We ran DFT-r2SCAN on Ti2Cd (I4/mmm) (+1.6% biaxial strain in the (001) plane, other dimensions held) and found that its resistivity times mean free path, ρλ (along c) is 34.66 10⁻¹⁶ Ω m², its energy relative to the unstrained cell is 6.503 meV/atom and its mean in-plane stress, positive in tension is 3.519 GPa.
When AuPd2CuSn2 (P-3m1) is calculated with DFT-PBEsol, the resistivity times mean free path, ρλ (along c) is 17.33 10⁻¹⁶ Ω m².
When CaZn5 (P6/mmm) is calculated with DFT-PBEsol, the resistivity times mean free path, ρλ (along c) is 10.65 10⁻¹⁶ Ω m².
When rutile-type iridium oxide (at 4.5 GPa) is calculated with DFT-r2SCAN, the resistivity times mean free path, ρλ (along c) is 15.89 10⁻¹⁶ Ω m².
We ran DFT-PBE on ZrHfC2 (P4/mmm) and found that its resistivity times mean free path, ρλ (along c) is 28.17 10⁻¹⁶ Ω m².
When LaSi2Ge2 (P-3m1) (on the lattice of LaAl2Ge2) is calculated with DFT-r2SCAN, the resistivity times mean free path, ρλ (along c) is 13.18 10⁻¹⁶ Ω m².
When LaAl2Ge2 (P-3m1) is calculated with DFT-PBEsol, the resistivity times mean free path, ρλ (along c) is 59.67 10⁻¹⁶ Ω m².
When TaTi2C3 (P-3m1) is calculated with DFT-r2SCAN, the resistivity times mean free path, ρλ (along c) is 10.96 10⁻¹⁶ Ω m².
We ran DFT-PBEsol on Li3Ga2 (R-3m) and found that its resistivity times mean free path, ρλ (along c) is 18.12 10⁻¹⁶ Ω m².
When Ni3CdN (Pm-3m) (+2% biaxial strain in the (001) plane) is calculated with DFT-PBEsol, the resistivity times mean free path, ρλ (along c) is 12.31 10⁻¹⁶ Ω m², the energy relative to the unstrained cell is 9.150 meV/atom and the mean in-plane stress, positive in tension is 6.344 GPa.
We ran DFT-PBEsol on hexagonal close-packed magnesium and found that its resistivity times mean free path, ρλ (along c) is 8.950 10⁻¹⁶ Ω m².
When TiMoCu2 (P-6m2) (on the lattice of TiTaCu2) is calculated with DFT-r2SCAN, the resistivity times mean free path, ρλ (along c) is 9.792 10⁻¹⁶ Ω m².
When SrAg5 (P6/mmm) is calculated with DFT-r2SCAN, the resistivity times mean free path, ρλ (along c) is 8.007 10⁻¹⁶ Ω m².
When Be (P63/mmc) (+2.4% uniaxial strain along [0001]) is calculated with optB88-vdW, the resistivity times mean free path, ρλ (along c) is 28.20 10⁻¹⁶ Ω m² and the uniaxial stress, positive in tension is 8.437 GPa.
When Cu2PdH2 (I4/mmm) is calculated with DFT-PBEsol, the resistivity times mean free path, ρλ (along c) is 17.55 10⁻¹⁶ Ω m².
When Ti2PtAl (P3m1) (on the lattice of Ti2CuAl) is calculated with DFT-PBEsol, the resistivity times mean free path, ρλ (along c) is 48.37 10⁻¹⁶ Ω m².